{"formula": "carbon dioxide", "sg": "P42/mnm", "case": "at 2 GPa", "xc": "r2SCAN+rVV10", "remark": "doubtful", "hole mass (harmonic mean over directions) [m_e]": 2.201}
{"formula": "CuAlTe2", "sg": "I-42d", "case": "-3% biaxial strain in the (001) plane", "xc": "GGA-PBEsol", "hole mass (harmonic mean over directions) [m_e]": 0.234, "energy relative to the unstrained cell [meV/atom]": 11.54, "mean in-plane stress, positive in tension [GPa]": -2.329}